We ran PET-OMat-S (machine-learned potential) on FeCu4Al5 (#12) (remark: without LO-TO splitting) and found that its top zone-centre optical mode is 373 cm-1.
We ran DFT (PBE) on Va_{Ag} (q = 0) (site 1 of 3) in Au3Ag5 (#187) (24-atom cell) and found that its D(E) averaged from about 0.4 eV below to about 0.4 eV above EF is 0.293 states/eV per atom.
When the pyrite-type nickel disulfide (001) surface (#205) (5.5 Å film) is calculated with DFT (PBEsol), the D(E) averaged from about 0.2 eV below to about 0.2 eV above EF is 0.504 states/eV per atom.
We ran DFT (PBE) on Hf2CN (#59) and found that its volume is 12 Å³ per atom.
We ran DFT-LDA on a free-standing 2D crystal of alpha-lead monoxide (#129) (2 layers) (remark: doubtful) and found that its mh* (harmonic average over directions) is 5.374 m_e.
We ran DFT (PBEsol) on substitutional vanadium on the titanium site in HfZrTi2N4 (#2) (1 in 8) and found that its substitutional energy is 1.6 eV.
When a sheet of HfZrS4 (C2/m) (1 layer) is calculated with r²SCAN+D3(BJ), the mean nearest-neighbour distance is 2.545 Å, the vertical height h between the lowest and highest atoms is 2.898 Å, the a-axis lattice constant is 3.654 Å and the cell length b is 12.65 Å.
When InAsS4 (#10) is calculated with PBE+D3(BJ), the a-axis lattice constant is 5.568 Å, the cell length b is 3.529 Å, the lattice constant c is 6.249 Å, the mass density is 4.302 g/cc, the mean nearest-neighbour distance is 2.459 Å and the β (conventional cell) is 91.84 deg.